First-principles data

At the r²SCAN level, Ag₃C₇N₇Pt₂ (space group P1, triclinic) (no spin) shows a formation energy from the elements of 0.33 eV per atom. According to r²SCAN, MnFeAs (space group P-62m) has a calculated E_g of 0.00 eV. According to r²SCAN, Cd₃O₆U (space group P2₁/c, monoclinic) has a volumetric mass density of 8.22 g/cm^3, a formation energy with respect to competing phases of 12 meV per atom and a cohesive energy E_c of 4.66 eV per atom. According to a calculation of effective masses (r²SCAN on LDA's structure, without spin-orbit coupling), Cs₂O₃Sn₂ (space group R3̄m, rhombohedral) has a hole effective mass in the lightest direction of 0.23 m_0, a m_h* along the heaviest direction of 0.30 m_0, a valence-band DOS effective mass of 0.24 m_0, an energy separation between the highest and second-highest valence bands at the VBM k-point of 2.25 eV, a minimum VB1–VB2 splitting over states near the VBM of 2.15 eV and a larger of the average electron and hole effective masses of 0.42 m_0.